Q: What does TM give for a slab model of the (001) surface of AgIrMoW (~10 Å thick, indexed on the ordered crystal's axes, outermost Mo replaced by Nb)?
A: The work function is 3.78 eV.

Q: What does r²SCAN give for InPd$_{6}$Gd$_{2}$ in P$\bar{3}$m1?
A: The polycrystalline transverse sound velocity is 1.518 km s⁻¹ and the elastic-constant Debye temperature T$_{D}$ is 191.9 K.

Task: estimate the PBEsol result for Ga$_{4}$Ru$_{3}$FeIn$_{4}$ in Imm2.
Answer: net magnetic moment μ 0.07 μ_B/atom

Q: What does HSE06 give for MoZrO$_{4}$ in Cmmm (remark: doubtful: it includes the strain energy of another functional's geometry)?
A: The formation energy per atom is -2.64 eV/atom.

Q: What does r²SCAN give for Ba2PtPd in P21/m?
A: The minimum nearest-neighbour distance is 2.852 angstrom.

Task: estimate the HSE06 result for a neutral Al vacancy in Ti4AlSiN2 in P-6m2 (32-atom cell, from the pure elements) (remark: doubtful: it includes the strain energy of another functional's geometry).
Answer: E$_{f}$ 3.44 eV

Task: estimate the r²SCAN+SOC result for the (100) surface of Sn$_{2}$CaTe$_{3}$ in Immm (t$_{film}$ = 11.2 Å) (remark: doubtful: it includes the strain energy of another functional's geometry).
Answer: surface energy 0.40 J/m^2

Task: estimate the r²SCAN result for the (10$\bar{1}$1) surface of Ag$_{3}$Pt$_{2}$ in R$\bar{3}$m (t$_{film}$ = 4.8 Å).
Answer: mean nearest-neighbour distance 2.691 angstrom, film thickness t from the outermost nuclear positions 3.924 angstrom and minimum nearest-neighbour distance 2.634 angstrom

Task: estimate the HSE06 result for the (11$\bar{2}$0) surface of ScCsS$_{2}$ in P6$_{3}$/mmc (t$_{film}$ = 5.7 Å).
Answer: mean nearest-neighbour distance 2.708 angstrom, film thickness t from the outermost nuclear positions 5.318 angstrom and minimum nearest-neighbour distance 2.413 angstrom

Task: estimate the r²SCAN result for a neutral missing technetium atom in TcRb$_{2}$Cl$_{6}$ in Fm$\bar{3}$m (36-atom cell, chemical potentials of the pure elements).
Answer: E$_{f}$ 5.99 eV

Task: estimate the LDA result for Ta substituting for Zr in ZrFeCoIn in F-43m (25% Ta).
Answer: density of states within about 0.4 eV of the Fermi energy 0.712 states/eV per atom

Q: What does vdW-DF3-opt1 give for the (001) surface of pseudobrookite-type TiSc$_{2}$O$_{5}$ (t$_{film}$ = 15.0 Å)?
A: The electron affinity χ is 4.21 eV.